Computed values

NiRe2O8 in P-3m1, +1% biaxial strain in the (0001) plane / r²SCAN+rVV10 / largest spin moment on one atom 1.713 μB / energy relative to the unstrained cell 0.923 meV/atom / mean in-plane stress, positive in tension 0.996 GPa
Ba₄N₂HBr in #166, +1.5% biaxial strain in (0001), no Poisson relaxation / DFT (PBEsol) (remark: doubtful) / mean electronic relative permittivity 6.155 / long-wavelength refractive index (mean over directions) 2.481
PtAl₃ in #11 / DFT (PBEsol) / electron-phonon coupling constant λ 0.595 / electrons' mean free path at 300 K 6.736 nm
In₂BiSbS₆ in #31, (100)-plane biaxial strain: -0.75% / DFT (r2SCAN) / lowest optical phonon at the zone centre (negative if imaginary) 24.03 cm⁻¹
LaYSe4 in C2/m / DFT (r2SCAN) / mean electronic relative permittivity 7.273 / long-wavelength refractive index (mean over directions) 2.697
WSe₂ in #186 / DFT-LDA / energy relative to the trigonal prismatic (2H) structure 7.43 meV/atom
Tl2Ga3P3S3 in Pm / DFT (PBEsol) / lowest optical phonon at the zone centre (negative if imaginary) 27.83 cm⁻¹
Ag₂SnF₆ in #162 / AM05 / electron effective mass 0.46 m_e
Sc₆TeO₁₂ in #148 / SevenNet-0 (machine-learned potential) / volume 11.7 Å³/atom
TaMoVCrC₂ in #99, uniaxially strained by -1% along [110] / DFT (r2SCAN) / lattice constant a 3.088 Å / lattice constant c 7.153 Å / density 9.831 g/cm³ / mean distance to the nearest neighbour 2.028 Å / shortest distance from Ta to its first shell of neighbours 2.156 Å / longest distance from Ta to its first shell of neighbours 2.196 Å
TiNb₃C₂N₂ in #139 / DFT (PBEsol) / bulk modulus 319 GPa
VIr₃ in #194 / DFT (r2SCAN) / density 18.91 g/cm³ / mean distance to the nearest neighbour 2.666 Å / lattice constant a 5.425 Å / lattice constant c 4.325 Å / mean distance from the V site to its 12 nearest neighbours 2.689 Å
In₄GaP₄As in #119, pressure: 1 GPa / DFT (PBEsol) / lowest optical phonon at the zone centre (negative if imaginary) 44.66 cm⁻¹
CsRbHfBr4I2 in Cm / DFT (PBEsol) / transverse speed of sound in a polycrystal 0.878 km/s / elastic Debye temperature 88.06 K
Sc₃Pd₂Cu in #123 / HSE03 / volume 17.8 Å³/atom
LaGa₂Cu₃O₆ in #12 / DFT (PBEsol) (remark: doubtful: it relaxed to a cell whose proportions differ from the given one's by over 8%) / formation energy -1.64 eV/atom
Sr5MgS6 in C2/m / DFT (r2SCAN) (remark: without LO-TO splitting) / highest zone-center phonon 266 cm-1
MgZn₃SSe₃ in #8 / hybrid DFT (HSE06) (remark: without LO-TO splitting) / highest zone-center phonon 336 cm-1
wurtzite CdO in #186, (101̄0)-plane biaxial strain: +3% / DFT (r2SCAN) / lattice constant c 5.795 Å / density 6.476 g/cm³ / mean distance to the nearest neighbour 2.200 Å / shortest distance from O to its first shell of neighbours 2.200 Å / longest distance from O to its first shell of neighbours 2.221 Å / strain normal to the (10-10) plane -4.486 % [expt.: unstrained CdO (rock-salt, Fm-3m): density = 8.15 g/cm³]
Mg₃Zn₂O₅ in #139, +1.8% shear deformation between [001] and [100] / PET-MAD-S 1.6+D3(BJ) (machine-learned potential) / mean lattice thermal conductivity at 300 K 14.53 W/(m K) / lattice thermal conductivity across the c axis at 300 K 16.59 W/(m K) / mean lattice thermal conductivity at 300 K with a single isotope of each element 14.94 W/(m K)
Zn₂CdAl₂Se₆ in #1 / hybrid DFT (HSE06) / theoretical band gap 2.64 eV
Ti2WAl in Fm-3m / hybrid DFT (HSE06) / volume 15.8 Å³/atom
YZrP₂ in #166 / DFT (r2SCAN) / theoretical band gap 0.00 eV
CuTlTe2 in I-42d, -1% biaxial strain in the (001) plane / r²SCAN+SOC / volume 31.1 Å³/atom
Pd2AuIn4 in C2/m / DFT (r2SCAN) (remark: doubtful: the k-mesh, or the interpolation on it, may be too coarse) / lowest optical phonon at the zone centre (negative if imaginary) 62.54 cm⁻¹
CsRbV2N4 in F-43m / DFT (r2SCAN) (remark: doubtful) / static dielectric constant 51.7
CuAlSnSe4 in I-4, +2% biaxial strain in the (001) plane / DFT (PBEsol) / volume 24.7 Å³/atom
ScGe₂ in #63, +2% biaxial strain in (001), no Poisson relaxation / DFT (PBEsol) / density of states within about 0.2 eV of the Fermi level 0.414 states/eV per atom / energy relative to the unstrained cell 8.616 meV/atom / mean in-plane stress, positive in tension 3.633 GPa
AgAuCuTaTe₄ in #16 / DFT (PBEsol) / bulk modulus 29 GPa
HfGeSe₄ in #88 / SevenNet-l3i5 (machine-learned potential) / formation energy -0.65 eV/atom
Co₃Ni in #221 / MEAM (force field) (remark: without LO-TO splitting) / highest zone-center phonon 280 cm-1
SiCl₃ in #148, pressure: 4 GPa / HSE06+D3 / theoretical smallest direct gap 6.361 eV